Computed values

- interstitial H near the HfO$_{2}$/GaAs(110) interface, 1.7 Å into the amorphous HfO2 from interface 2, the lower (110) face of GaAs against HfO2, bonded to 1 O at charge +1, bonded to 1 Ga + 1 Hf at charge -1: DFT-HSE06 (remark: one site in one model; the H stays a proton, with its electrons on the stack's own atoms) M$_{tot}$ (spin) for charge state 0 1 Bohr magnetons, nearest-neighbor distance of the H atom, to O, charge state 0 0.994 Å, net atomic charge on the H atom from IAO population analysis, charge state 0 0.38 e, Hirshfeld spin population of the most spin-polarized atom, Ga, charge state 0 0.34 Bohr magnetons
- a-In–Ga–Zn–O with cation ratio In:Ga:Zn = 2:3:1, O atom (neighbours Ga at 2.02 Å (which has 5 O), In at 2.11 Å (4 O), In at 2.14 Å (5 O); 2.54 Å from the defect) at an O vacancy (charge 0; the missing O was bonded to 2 In and 2 Ga; nearest metals Ga at 1.6 Å, In at 2.0 Å, In at 2.2 Å, Ga at 2.2 Å and Zn at 3.5 Å): HSE06 on r2SCAN geometries (remark: such values missed their lab check; a learned potential made the glass) ¹⁷O quadrupolar coupling constant C_Q 5.39 MHz, quadrupole asymmetry parameter η 0.39
- hexagonal boron nitride, antisite nitrogen on the boron sublattice (N$_{\mathrm{B}}$), net spin 0 μB at charge +2 and 1 μB at charge +1: DFT-r2SCAN (remark: one charge would lose its carrier to a band; such energies were too low in their lab check) classical (Franck-Condon) emission energy for radiative electron capture at charge +2 4.47 eV, E$_{opt}$ (vertical), hole photoionization to the valence band from charge +2 0.31 eV
- single Cu adatom at an Ru-substituted close-packed step of Cu(100), with every second edge atom replaced by Ru: r2SCAN+rVV10 (remark: this method missed its lab check on barriers; the added element's arrangement is assumed) step-edge (Ehrlich–Schwoebel) barrier for interlayer hopping, descent saddle minus terrace saddle 0.059 eV
- an O vacancy with added F near the interface of amorphous La2O3 on amorphous SiO2, 1.8 Å into the amorphous La2O3 from interface 1: DFT-HSE06 (remark: one site in one model; this method missed its lab check) isotropic La-139 hyperfine coupling constant of the atom with the largest spin density, charge state 0 129.1 MHz
- HF adsorbed on Rh(100): detailed balance with unit sticking on rev-vdW-DF2 (remark: this method missed its lab check on binding energies) log10(k$_{d}$/s⁻¹) for desorption at 200 °C 11.4, log10(k$_{d}$/s⁻¹) for desorption at 300 °C 11.7, log10(k$_{d}$/s⁻¹) for desorption at 400 °C 11.8
- Ag adatom on bare InP(110): transition-state theory on r2SCAN+rVV10 (remark: this method missed its lab check on barriers) hopping rate per path in the easiest direction at 25 °C 4.3e+07 s⁻¹, hopping rate per path in the easiest direction at 100 °C 3.4e+08 s⁻¹, hopping rate per path in the easiest direction at 250 °C 3.7e+09 s⁻¹, hopping rate per path in the easiest direction at 400 °C 1.4e+10 s⁻¹
- amorphous Ga-Zn oxide (Ga:Zn = 1:5), O atom (bonded to 1 Ga and 2 Zn at 1.85 to 1.93 Å), defect-free, quenched sample 6: LAK on r2SCAN geometries (remark: such values missed their lab check; a learned potential made the glass) ¹⁷O quadrupolar coupling constant C_Q 3.13 MHz
- a-InGaZnO$_{4}$ with 6.9 surface OH sites per nm², band of the bend of OH bonded to Ga and In (the 2nd highest in wavenumber of 4 such; one mode per cell) at the reacting site before the step O-H* + O-AlCl2* → (O)2AlCl* + HCl (earlier: AlCl3 monomer binds at O-H and loses Cl as HCl), 1.2 nm² cell: r2SCAN+rVV10 (remark: such values missed their lab check in r2SCAN+rVV10; one small patch, and a learned potential made the glass; other bonds also changed, which the equation doesn't show) harmonic normal-mode frequency 972 cm-1, ν̃_harm with H replaced by ²H 735 cm-1
- HfZrO$_{4}$ (HZO) (Pc), tungsten incorporated on the hafnium sublattice next to lanthanum incorporated on the hafnium sublattice (W$_{\mathrm{Hf}}$–La$_{\mathrm{Hf}}$), polar orthorhombic phase, Hf and Zr in alternate (001) planes, charge -2, spin 3/2, about C1 symmetry, nucleus: La with 8 O at 2.23 to 3.00 Å, part of the defect, 3.44 Å from the atom with the most spin: DD-PBE0 on HSE06 geometries (remark: hardly checked against measurements for such a metal; the isotropic part lacks core polarization) isotropic HFCC for lanthanum-139 -0.88 MHz, b(¹³⁹La) (A∥ = a$_{iso}$ + 2b) -0.18 MHz
- I-covered Si(100) at 1.7 I atoms/nm², starting from the clean p(2×2) buckled-dimer surface, removal of one surface atom as SiI2(g), 1.18 nm² cell: r2SCAN+rVV10 (remark: not checked against measurements; an upper bound) E$_{removal}$ (easiest site found, any ligands from the surface) 5.72 eV
- the 180° domain wall on (010) in polar orthorhombic (Pca21) Hf0.5Zr0.5O2, with the tetragonal pattern kept and the polar layers shifted by half a cell, cations ordered in planes that alternate along a: DFT-PBEsol (remark: not checked against measurements) domain wall energy density 319.7 mJ/m², energy barrier for collective wall migration by one step (O remains in its cation tetrahedron) 90.2 mJ/m², difference in polarization between the two sides of the wall, O staying in its cation tetrahedron 109.0 μC cm⁻²
- hydroxylated bixbyite In$_{2}$O$_{3}$(111) (3.4 bridging OH per nm²) with adsorbed NF$_{3}$, coverage 0.56 per nm², reacted: split into NO (with O from the surface, on O) and 3 × F (on In), 3 F-N bonds opened: RPBE-D3//r2SCAN+rVV10 (remark: not checked against measurements; other products may be lower) energy of reactive adsorption from the gas phase, negative for exothermic adsorption -4.66 eV
- Si dangling bond (backed by two Si and one O) with added O near the interface of HfSiO4 on Si(001), 0.6 Å into the Si from interface 2, the lower (001) face of Si against HfSiO4: DFT-HSE06 (remark: one site in one model; the site was built around H, so may be tight; a lower structure may be missing; the passivant also bonds to other atoms; includes a wider rearrangement of the stack; not checked against measurements) energy gained on binding a free oxygen atom when the Fermi level lies at the valence band maximum of silicon 6.69 eV, O binding energy with respect to the isolated atom, Fermi energy at the centre of the Si band gap (positive if binding is favourable) 7.63 eV, E$_{bind}$ (isolated O atom reference, E$_{F}$ = E$_{CBM}$(Si), > 0 if bound) 8.19 eV
- Al(N(CH$_{3}$)$_{2}$)2(C5H5)_ads → Al(N(CH$_{3}$)$_{2}$)2_ads + C5H5_ads on the Al-terminated Ni$_{2}$Al$_{3}$ (10-11) surface: rev-vdW-DF2 length of the breaking Al-C bond in the transition state 2.86 Å, ν‡ (magnitude of the imaginary frequency, fixed slab) 55 cm-1, net charge on the adsorbate at the saddle point (Bader partitioning) -2.01 e, zero-point vibrational energy correction to the forward reaction barrier -0.03 eV
- amorphous In-Zn-O with In:Zn = 1:2, In atom (bonded to 3 O and 2 H; to 5 O without the defect; 1.82 Å from the defect) at an O vacancy with two H 4.3 Å away (charge 0; as two H on metals; the missing O was bonded to 4 In; the metals nearest to the vacant site are In at 2.2 Å, In at 2.7 Å, In at 2.7 Å, In at 2.9 Å and Zn at 3.0 Å): LAK on r2SCAN geometries (remark: such values missed their lab check, which had only other elements; a learned potential made the glass; includes a lasting rearrangement of the glass) nuclear quadrupole interaction constant C_Q(¹¹⁵In) -207 MHz
- bilayer of WSSe (S-W-Se from the bottom) on WSSe (Se-W-S from the bottom) sliding from AbA BcB to AbA CaC stacking, under a vertical pressure of 1 GPa, sites lettered from the bottom, anions in capitals: rev-vdW-DF2 (remark: not checked against measurements; sensitive to the choice of valence shells) interlayer slip barrier 23.09 meV per unit cell, area-normalized sliding barrier 2.549 meV Å⁻², interlayer shear strength 690 MPa
- amorphous Ga-Zn-O with Ga:Zn = 2:1, Ga atom (bonded to 4 O at 1.82 to 1.86 Å) (the 2nd highest in coupling of 4 such), defect-free, quenched sample 8: r2SCAN with semicore states (remark: such values missed their lab check; a learned potential made the glass) C_Q(⁷¹Ga) 13.3 MHz
- the reaction Ru(C2H5)Cp(CO)2* → Ru(CH3CH)Cp(CO)2* + H* on Ru(10-11): rev-vdW-DF2 (remark: the barrier may be far too high, as the path may not begin at the reactant's lowest pose) zero-point vibrational energy correction to the forward reaction barrier -0.08 eV
- 4H-silicon carbide (P6$_{3}$mc), vacancy on the carbon sublattice next to antisite silicon on the carbon sublattice (V$_{\mathrm{C}}$–Si$_{\mathrm{C}}$), on the quasi-cubic site of C and the quasi-cubic site of C, net spin 0 μB at charge +2 and 1 μB at charge +1: DFT-r2SCAN (remark: from an extrapolated curve; such barriers missed their lab check, and real ones can be far lower) classical electron-capture energy barrier from the crossing of the configuration-coordinate curves, initial charge +2 1.43 eV
- interstitial H in amorphous In-Sn oxide (In:Sn = 5:1), mean over sites: DD-PBE0 (remark: a learned potential made the glass; not checked against measurements) E$_{a}$,min (single proton hop to another O, q = +1) 0.64 eV
- N/Mo(110) (EtCp precoverage 2.3 nm⁻²), 1.75 nm² cell: optB88-vdW//rev-vdW-DF2 (remark: the same calculation in rev-vdW-DF2 missed its lab check on clean surfaces) formation energy relative to NH$_{3}$(g) and H$_{2}$(g) -0.99 eV
- GeSe$_{2}$ in the amorphous state, one N2 molecule, at one cell's lowest site, centred 1.89 Å from the nearest atom of the undisturbed glass, closest contact N to Se 3.34 Å: r2SCAN on r2SCAN+rVV10 geometries (remark: not checked against measurements; a learned potential made the glass; counted from a lower form of the glass) solution energy E$_{sol}$ (gas-phase reference, negative = bound) 0.03 eV
- amorphous In-Ga-O with In:Ga = 1:2, O atom (bonded to 1 In and 2 Ga; 2.25 Å from the defect) at interstitial H (charge +1; as a hydroxyl; nearest metals Ga at 2.4 Å, Ga at 2.5 Å, In at 3.0 Å, Ga at 3.2 Å and Ga at 3.3 Å): DFT-r2SCAN (remark: not checked against measurements; a learned potential made the glass; includes a lasting rearrangement of the glass; without the cell's charged background, about 0.2 eV higher per unit of positive charge; with the core hole its sign may differ) initial-state ΔBE(O 1s) vs. the O mean in the defect-free film 0.02 eV, initial-state O 1s core-level binding energy shift relative to the same atom in the defect-free structure 0.27 eV